formula & system & method & remark & infrared band strength per cell for out-of-plane polarisation [km/mol] \\
\hline
otherwise H-covered Si(001)-2×1 & band of the umbrella of SiH3 bonded to Ge (2 modes per cell) at the reacting site after the step Si2H6(g) → SiH3* + SiH3* (at the two atoms of one dimer (bare Ge and bare Ge)), 2.4 nm² cell & r2SCAN+rVV10 & not checked against measurements; this method's intensities are noisy on Si and Ge, and weak ones by twofold or more; the product may have lower forms & 240 \\
amorphous SiO2 with 4.1 OH per nm² & band of the scissor of SiH2 bonded to I and O (one mode per cell) at the reacting site after the step O-H* + SiH2I2 → O-SiH2I* + HI, 1.5 nm² cell & rev-vdW-DF2 & not checked against measurements; one small patch, and a learned potential made the glass; the product may have lower forms & 27 \\